Computed values

crystal & symmetry & case & method & remark & migration volume (along c) [Å³] & Vineyard attempt frequency (along c) [THz] & magnitude of the saddle's imaginary frequency (along c) [THz] \\
\hline
Ti5Si3 & P63/mcm & Ti self-interstitial (Ti_i) & r2SCAN & not checked against measurements; its lowest form is Ti on Si's site plus Si interstitial; uses lower magnetic states in which it wasn't relaxed & -1.6 & 130 & 4.7 \\